First-principles data

1. monoclinic Rh$_3$Sn$_4$(100) slab (space group C2/m, No. 12), 6.3 Å thick: PBEsol work function φ 4.31 eV
2. NiGa5 (space group I4/mcm), Cu substituting for Ni, 1 in 4: r²SCAN (remark: doubtful) density of electronic states g(E) within roughly 0.4 eV on either side of the Fermi level 0.213 states/eV per atom
3. tetragonal Mn$_8$Co (space group I4/mmm, No. 139): MEAM (force field) (remark: not the ground state) cell volume per atom 12.2 Å^3/atom
4. trigonal LaGa$_2$Si$_2$(10$\bar{1}$1) slab (space group P$\bar{3}$m1, No. 164), 13.0 Å thick: PBEsol calculated energy band gap 0.00 eV
5. hexagonal Mg$_6$Y$_2$Zr (space group P6/mmm, No. 191): PBEsol density of electronic states g(E) within roughly 0.2 eV on either side of the Fermi level 0.889 states/eV per atom, G$_H$ 27.89 GPa, VRH-averaged elastic modulus E 69.65 GPa, single-crystal elastic constant C11 101.2 GPa, single-crystal elastic constant C12 23.37 GPa, single-crystal elastic constant C13 23.00 GPa
6. rhombohedral V$_2$WMo$_2$(10$\bar{1}$1) slab (space group R$\bar{3}$m, No. 166), 10.8 Å thick: HSE06 calculated energy band gap 0.00 eV
7. cubic TaZn$_7$ (space group Fm$\bar{3}$m, No. 225), neutral interstitial O atom ($\mathrm{O_{i}}$), Ta-rich environment, 32 atoms per supercell: r²SCAN+rVV10 (remark: doubtful) formation energy -0.11 eV
8. trigonal SnPt$_2$Se$_6$ (space group P$\bar{3}$1m, No. 162), two-dimensional (2D) nanosheet, layer count 2: rev-vdW-DF2 ionization energy 5.73 eV